DFT results

the reaction cyclo[CH2CH2CH2CHCH2CH2CHCH]* → cod* + H* on Al/Cu-terminated η2-CuAl(001) (axes b < c < a) (cod: 1,5-cyclooctadiene) was studied in harmonic transition-state theory on rev-vdW-DF2 (remark: this method missed its lab check on barriers), where its log10 of the forward rate constant in s⁻¹ (200 °C) equals -0.7, its log10 of the forward rate constant in s⁻¹ (300 °C) equals 1.9, its log10 of the forward rate constant in s⁻¹ (400 °C) equals 3.7 and its log10 of the backward rate constant in s⁻¹ (300 °C, per site at unit coverages) equals 3.5.
Within harmonic transition-state theory on optB88-vdW//rev-vdW-DF2, Cl loss from MoCl3* to give MoCl2* and Cl* on the Si-terminated (110) facet of Mo3Si already carrying 17.7 Si adatoms per nm² (surface cell area 1.35 nm²) (remark: the same calculation in rev-vdW-DF2 missed its lab check on clean surfaces' barriers; the surface itself rearranges; an adsorbed state may be short-lived; the search may have missed a lower arrangement of the layer) is found to have a log10 of the forward rate constant in s⁻¹ (200 °C) of 11.1, a log10 of the forward rate constant in s⁻¹ (300 °C) of 11.4, a log10 of the forward rate constant in s⁻¹ (400 °C) of 11.6 and a log10 of the backward rate constant in s⁻¹ (300 °C, per site at unit coverages) of 5.7.
MoI4* → MoI3* + I* on Mo(110) precovered with 10.7 H/nm² (surface cell area 1.12 nm²) was studied in harmonic transition-state theory on rev-vdW-DF2 (remark: this method missed its lab check on clean surfaces' barriers; it may split as it lands; the barrier may be too high, as the path starts above the reactants' lowest state; may be too fast, as any rise to the separated fragments isn't counted), where its log10 of the forward rate constant in s⁻¹ (200 °C) equals 3.8, its log10 of the forward rate constant in s⁻¹ (300 °C) equals 5.3 and its log10 of the forward rate constant in s⁻¹ (400 °C) equals 6.3.
Within harmonic transition-state theory on RPBE//rev-vdW-DF2, Ir(chd)(ads) → Ir(ads) + chd(ads) on Ir(100) (chd: 1,3-cyclohexadiene) (remark: the barrier may be too low, as DFT didn't follow the whole path; the saddle is mainly another motion than the bond's breaking) is found to have a log10 of the forward rate constant in s⁻¹ (200 °C) of -4.5, a log10 of the forward rate constant in s⁻¹ (300 °C) of -1.6, a log10 of the forward rate constant in s⁻¹ (400 °C) of 0.5 and a log10 of the backward rate constant in s⁻¹ (300 °C, per site at unit coverages) of 3.7.
the reaction RuO(EtCp)* → Ru(EtCp)* + O* on Ru(10-15) precovered with 11.8 O per nm² (surface cell area 1.35 nm²) was studied in harmonic transition-state theory on RPBE//rev-vdW-DF2 (remark: the layer rearranges into a higher form than its reference, and a lower one may exist; the search may have missed a lower arrangement of the layer; may be too fast, as any rise to the separated fragments isn't counted), where its log10 of the forward rate constant in s⁻¹ (200 °C) equals -1.6, its log10 of the forward rate constant in s⁻¹ (300 °C) equals 0.9 and its log10 of the forward rate constant in s⁻¹ (400 °C) equals 2.7.
adsorbed CH2CCHC → adsorbed CHCCHC + adsorbed H on θ-CuAl2(101) with Al/Cu termination was studied in harmonic transition-state theory on RPBE//rev-vdW-DF2 (remark: the surface itself rearranges), where its log10 of the forward rate constant in s⁻¹ (200 °C) equals -3.5, its log10 of the forward rate constant in s⁻¹ (300 °C) equals -0.7, its log10 of the forward rate constant in s⁻¹ (400 °C) equals 1.4 and its log10 of the backward rate constant in s⁻¹ (300 °C, per site at unit coverages) equals 5.0.
Within harmonic transition-state theory on r²SCAN+rVV10//rev-vdW-DF2, the reaction Rh(CH2CHCHCH2)(Cp)* → Rh(Cp)* + CH2CHCHCH2* on Rh(111) precovered with 7.6 CO per nm² (surface cell area 1.57 nm²) (remark: the same calculation in rev-vdW-DF2 missed its lab check on clean surfaces' barriers; an adsorbate's ring lies on the surface, and has nearly left its metal; a lower path may have been missed; DFT didn't follow the whole path; the slab's lower magnetic state isn't used; may be too fast, as any rise to the separated fragments isn't counted) is found to have a log10 of the forward rate constant in s⁻¹ (200 °C) of 1.0, a log10 of the forward rate constant in s⁻¹ (300 °C) of 3.0 and a log10 of the forward rate constant in s⁻¹ (400 °C) of 4.5.
Within harmonic transition-state theory on rev-vdW-DF2, the surface step SiH3N(CH3)2* → N(CH3)2* + SiH3* on Si-terminated tetragonal MoSi2(112) with a preadsorbed C6H6 coverage of 1.8 nm⁻² (surface cell area 1.65 nm²) (remark: this method missed its lab check on clean surfaces' barriers; an adsorbed state may be short-lived; the barrier may be too high, as the path starts above the reactants' lowest state; the surface itself rearranges; may be too fast, as any rise to the separated fragments isn't counted) is found to have a log10 of the forward rate constant in s⁻¹ (200 °C) of 2.5, a log10 of the forward rate constant in s⁻¹ (300 °C) of 4.4 and a log10 of the forward rate constant in s⁻¹ (400 °C) of 5.6.
the reaction Ni(tmeda)Cl2* → NiCl2* + tmeda* on Ni/Si-terminated NiSi(010) (axes b < a < c) (tmeda: tetramethylethylenediamine) was studied in harmonic transition-state theory on rev-vdW-DF2 (remark: this method missed its lab check on barriers; the surface itself rearranges; it probably has a faster way to split; further bonds break past the saddle), where its log10 of the forward rate constant in s⁻¹ (200 °C) equals 5.2, its log10 of the forward rate constant in s⁻¹ (300 °C) equals 6.9, its log10 of the forward rate constant in s⁻¹ (400 °C) equals 8.1, its log10 of the backward rate constant in s⁻¹ (300 °C, per site at unit coverages) equals 3.8 and its log10 of the reaction probability per collision from the gas (300 °C) equals 0.0.
Within harmonic transition-state theory on RPBE//rev-vdW-DF2, the conversion of adsorbed Hf(NH)F and adsorbed hydrogen into adsorbed Hf(NH) and adsorbed HF on Hf/N-terminated HfN(100) (remark: freeing the products takes more than this barrier; the path's real top is probably higher; a lower minimum lies just before the saddle; only an estimate, as no saddle converged; a reactant or product has no intact minimum) is found to have a log10 of the forward rate constant in s⁻¹ (200 °C, per site at unit coverages) of -17.9, a log10 of the forward rate constant in s⁻¹ (300 °C, per site at unit coverages) of -12.5 and a log10 of the forward rate constant in s⁻¹ (400 °C, per site at unit coverages) of -8.6.
F loss from TaF5* to give TaF4* and F* on the Al-terminated (110) facet of Al3Ta already carrying 17.2 Al adatoms per nm² (surface cell area 1.4 nm²) was studied in harmonic transition-state theory on rev-vdW-DF2 (remark: this method missed its lab check on clean surfaces' barriers; may be too fast, as any rise to the separated fragments isn't counted), where its log10 of the forward rate constant in s⁻¹ (200 °C) equals 9.5, its log10 of the forward rate constant in s⁻¹ (300 °C) equals 10.0, its log10 of the forward rate constant in s⁻¹ (400 °C) equals 10.3 and its log10 of the reaction probability per collision from the gas (300 °C) equals -0.2.
Within harmonic transition-state theory on rev-vdW-DF2, the elementary step CH3CHCH* + * → CH3CCH* + H* on NiAl(100) with Al termination (remark: this method missed its lab check on barriers) is found to have a log10 of the forward rate constant in s⁻¹ (200 °C) of 10.1, a log10 of the forward rate constant in s⁻¹ (300 °C) of 10.7, a log10 of the forward rate constant in s⁻¹ (400 °C) of 11.1 and a log10 of the backward rate constant in s⁻¹ (300 °C, per site at unit coverages) of 6.4.
Within harmonic transition-state theory on RPBE//rev-vdW-DF2, dissociation of adsorbed cyclo[CH2CH2CH2CH2CHCH] into adsorbed cyclo[CH2CH2CH2CHCHCH] and adsorbed H on the Si/Ti-terminated C54-TiSi2(131) slab (axis convention a < b < c) is found to have a log10 of the forward rate constant in s⁻¹ (200 °C) of 7.7, a log10 of the forward rate constant in s⁻¹ (300 °C) of 8.7, a log10 of the forward rate constant in s⁻¹ (400 °C) of 9.4, a log10 of the backward rate constant in s⁻¹ (300 °C, per site at unit coverages) of 9.9 and a log10 of the reaction probability per collision from the gas (300 °C) of -9.3.
dissociation of adsorbed Al(C2H5)F into Al(C2H5)* and F* on Al-terminated ZrAl3(110) (D0₂₃ structure) was studied in harmonic transition-state theory on RPBE//rev-vdW-DF2, where its log10 of the forward rate constant in s⁻¹ (200 °C) equals 9.6, its log10 of the forward rate constant in s⁻¹ (300 °C) equals 10.2, its log10 of the forward rate constant in s⁻¹ (400 °C) equals 10.7 and its log10 of the backward rate constant in s⁻¹ (300 °C, per site at unit coverages) equals 10.8.
the reaction Co(acac)2* → Co(CH3C(O)CHC(CH2)O)(acac)* + H* on Si-terminated CoSi2(111) precovered with 8.1 H per nm² (1.49 nm² cell, acac: acetylacetonate) was studied in harmonic transition-state theory on r²SCAN+rVV10//rev-vdW-DF2 (remark: the same calculation in rev-vdW-DF2 missed its lab check on clean surfaces' barriers; the layer has a lower arrangement that the search missed; may be too fast, as any rise to the separated fragments isn't counted; may be bound too weakly, as this method favours another spin), where its log10 of the forward rate constant in s⁻¹ (200 °C) equals 8.5, its log10 of the forward rate constant in s⁻¹ (300 °C) equals 9.5, its log10 of the forward rate constant in s⁻¹ (400 °C) equals 10.2 and its log10 of the reaction probability per collision from the gas (300 °C, if the layer doesn't block it) equals 0.0.
Within harmonic transition-state theory on RPBE//rev-vdW-DF2, SiH3N(CH3)2* dissociation to SiH2N(CH3)2* + H* over Si-precovered, Si-terminated tetragonal WSi2(112) (14.5 adatoms/nm²) (surface cell area 1.24 nm²) (remark: the search may have missed a lower arrangement of the layer; may be too fast, as any rise to the separated fragments isn't counted) is found to have a log10 of the forward rate constant in s⁻¹ (200 °C) of 5.2, a log10 of the forward rate constant in s⁻¹ (300 °C) of 6.5, a log10 of the forward rate constant in s⁻¹ (400 °C) of 7.4 and a log10 of the reaction probability per collision from the gas (300 °C) of -11.4.